Simulation summary

formula  space group  theory  average electron effective mass [m0]
potassium lithium calcium chloride KLiCa2Cl6  R3  r2SCAN+rVV10  0.48
Na2Ni(CO3)2  R-3  r2SCAN+U  4.30
thallium dysprosium bismuth sulfide Tl3DyBi2S6  C2/m  r2SCAN+rVV10  0.28
NaBeVS3  Cmcm  r²SCAN  2.20
zirconium sulfide ZrS2  C2/m  r²SCAN  0.79
SrGa2(SeO3)4  P-1  r²SCAN  3.00
Rb2ZnAsH  P21/m  r2SCAN+rVV10  0.44
copper tungsten oxide CuWO4  P21/c  r²SCAN  0.88